DFT results

Q: What does PBEsol ΔSCF on r2SCAN+rVV10 geometries give for a surface Co atom (bonded to 9 Co, and to O and C of the adsorbate; 0.1 Å above the adsorbate-free surface's top heavy atom; one of 2 alike) beside the adsorbed product of the step Ru(dmbd)(CO)3 → Ru(dmbd)(CO)2* + CO* (dmbd = 2,3-dimethylbutadiene) on pristine cobalt (0001) substrate (coverage 1.19 per nm²) (remark: its lab check passed, but had no case like this; its calibration, in a metal, may not carry over; the product may have lower forms; about the mean of a spin-split line)?
A: The BE(Co 2p3/2) relative to the Fermi edge with single-line experimental calibration is 778.26 eV.